Formula, System, Theory, Remark, Result
gaseous BH(tBu)2, name: bis(tert-butyl)borane, PBE0-D3(BJ)//ωB97X-D3(BJ), not checked against measurements; more diffuse functions might bind the anion more; the ion is at best metastable, adiabatic electron affinity -0.18 eV; anion vertical detachment energy 0.20 eV
gaseous VCp, name: (cyclopentadienyl)vanadium, CCSD(T)//ωB97X-D3(BJ), "not checked against measurements; a ground state's spin is unsure; this method's vertical and adiabatic electronic energies are in an impossible order, so at least one is poor", adiabatic electron affinity 0.31 eV
gaseous Mn(SiH3)(CO)5, name: pentacarbonyl(silyl)manganese, r²SCAN-D4//ωB97X-D3(BJ), not checked against measurements, adiabatic electron affinity 0.99 eV; anion vertical detachment energy 2.55 eV
gaseous V(NtBu)I3, name: (tert-butylimido)triiodovanadium, ωB97M-V//ωB97X-D3(BJ), not checked against measurements; far from the other functionals; the double hybrid and the other functionals disagree, adiabatic electron affinity 3.46 eV
gaseous PhPO3H2, name: phenylphosphonic acid, CCSD(T)//ωB97X-D3(BJ), not checked against measurements; the ion is at best metastable, adiabatic electron affinity -0.09 eV; anion vertical detachment energy 0.27 eV
gaseous Hf(NHtBu)(OMe)3, name: (tert-butylamido)trimethoxohafnium, ωB97M-V//ωB97X-D3(BJ), not checked against measurements; the ion is at best metastable, adiabatic electron affinity -0.68 eV; anion vertical detachment energy 0.28 eV
gaseous CoCp(thf), name: (cyclopentadienyl)(tetrahydrofuran)cobalt, PBE0-D3(BJ)//ωB97X-D3(BJ), not checked against measurements; the ion is at best metastable; a dipole-bound anion wouldn't show in this basis, adiabatic electron affinity (the anion is in loosely held pieces) -0.14 eV
gaseous TaCl5(NCMe), name: (acetonitrile)pentachlorotantalum, ωB97M-V//ωB97X-D3(BJ), not checked against measurements; the ion may have a lower form, adiabatic electron affinity 2.25 eV